First-principles data

Formula & Symmetry & System & Method & Remark & Result \\
\hline
atomic titanium adsorbed on a freestanding monolayer of gray arsenic & - & - & rev-vdW-DF2 & depends on the cell's size; such values missed their lab check & charge-state transition level (+/0) referenced to the VBM -0.01 eV; donor ionization energy (+/0) 1.57 eV; (+1/0) charge transition level relative to the vacuum level -5.50 eV \\
monoclinic Ga1 In1 O4 Zn1 & P2/m, no. 10 & point defect Mn$_{\mathrm{Ga}}$, no cation disorder, net spin moment per supercell 2 μB in charge state +2 and 3 μB in charge state +1 & r²SCAN & one charge would lose its carrier to a band; this method missed its lab check & charge-state transition level (2+/+) referenced to the VBM -0.11 eV; charge-state transition level (2+/+) under the CBM 1.90 eV \\
interstitially incorporated Ru in H-containing amorphous SiBCN (8% H) & - & lowest-energy site per supercell, averaged over supercells & DD-PBE0 on r2SCAN geometries & not checked against measurements; the glass is a bond-switching model; the guest binds to a flaw of the glass in some cells; charge or spin leaves the guest in some cells & charge-state transition level (3+/2+) referenced to the VBM 0.79 eV; charge-state transition level (2+/+) referenced to the VBM 1.37 eV; charge-state transition level (+/0) referenced to the VBM 1.68 eV \\
single Ru impurity atom in H-free SiOC glass with 9% C & - & lowest-energy site per supercell, averaged over supercells & r2SCAN+rVV10 on r2SCAN geometries & not checked against measurements; the glass is a bond-switching model; inside a band & charge-state transition level (3+/2+) referenced to the VBM -0.40 eV \\